DFT (r2SCAN) run on monoclinic strontium metaphosphate (SrP2O6) [C2/m] finished: formation energy = -2.3 eV/atom [measured: SrP2O6 (phase not stated): formation enthalpy = -587.5 kcal/mol (derived from vapour pressure data, Knudsen effusion)]
DFT (r2SCAN) run on monoclinic strontium metatantalate (SrTa2O6) [C2/m] finished: theoretical smallest direct gap = 4.633 eV [measured: SrTa2O6 (orthorhombic, Pnma): band gap = 4.4 eV]
r2SCAN+rVV10 run on tetragonal ordered HgS0.5Te0.5 [P-4m2], +2% equibiaxial strain in (001) finished: volume = 30 Å³/atom
r2SCAN+D3(BJ) run on BSe [R-3m], at 1 GPa finished: lowest optical phonon at the zone centre (negative if imaginary) = 133.7 cm⁻¹
hybrid DFT (HSE06) run on orthorhombic NbVB2 [Amm2] finished: lowest optical phonon at the zone centre (negative if imaginary) = 249.0 cm⁻¹
DFT (r2SCAN) run on rhombohedral Sr2PdCu [R3m], -2% equibiaxial strain in (11-20) finished: lowest optical phonon at the zone centre (negative if imaginary) = 72.72 cm⁻¹
DFT (PBEsol) run on monoclinic AlInS2Se [Cc] finished: transverse speed of sound in a polycrystal = 1.974 km/s, elastic Debye temperature = 217.4 K
SevenNet-l3i5 (machine-learned potential) run on trigonal In2GaNAs2 [P3m1] finished: formation energy = -0.1 eV/atom
DFT (r2SCAN) run on Cd4LaY [F-43m], on the lattice of Mg4LaY finished: theoretical band gap = 0.0 eV
SevenNet-0 (machine-learned potential) run on TiTaNb2Ge2 [P4mm] (remark: without LO-TO splitting) finished: highest zone-center phonon = 267 cm-1
DFT (PBEsol) run on YInS2 [P63/mmc] finished: volume = 24 Å³/atom
SOGGA run on Rb4HClBr2 [P2/m] finished: theoretical band gap = 3.5 eV
WC run on monoclinic SnCdHgZnS4 [Pm] (remark: doubtful) finished: hole mass (harmonic mean over directions) = 1.403 m_e
PET-OMat-S (machine-learned potential) run on tetragonal Hf3ZrGe4Sb4 [I4mm], under 1 GPa (remark: without LO-TO splitting) finished: highest zone-center phonon = 213 cm-1
hybrid DFT (HSE06) run on rhombohedral Pb2SeBr2 [R-3m] finished: theoretical band gap = 2.1 eV
DFT (r2SCAN) run on monoclinic zinc selenide (ZnSe) [Cm] finished: static dielectric constant = 9 [measured: ZnSe (F-43m): static permittivity = 9.1 (clamped)]
rev-vdW-DF2 run on trigonal Sc3Al2GaN6 [P3m1] finished: theoretical smallest direct gap = 2.740 eV
hybrid DFT (HSE06) run on monoclinic Ti2NbV2Fe [C2/m], -1.5% equibiaxial strain in (100) finished: lowest optical phonon at the zone centre (negative if imaginary) = 128.5 cm⁻¹
DFT (r2SCAN) run on orthorhombic Ir2GeSb [Pmc21] finished: formation energy = -0.3 eV/atom
PET-OMAD-S (machine-learned potential) run on orthorhombic Ta2NbWRu2 [Cmmm] finished: lowest optical phonon at the zone centre (negative if imaginary) = 105.8 cm⁻¹
DFT (r2SCAN) run on monoclinic Cu2B2STeSe2 [C2] finished: static dielectric constant = 10
hybrid DFT (HSE06) run on YAsO3 [R3m] finished: formation energy = -2.6 eV/atom
BLYP run on MoCo2 [Immm], +1% biaxial strain in the (001) plane finished: magnetic moment = 0.4 μB/atom
DFT (PBEsol) run on rhombohedral CaPdLiZn [R3m] finished: density of states within about 0.2 eV of the Fermi level = 0.458 states/eV per atom, mean Fermi velocity = 6.205 10⁵ m/s, shear modulus (Hill average) = 17.65 GPa, Young's modulus (Hill average) = 46.61 GPa, elastic constant C11 = 95.57 GPa, elastic constant C12 = 54.00 GPa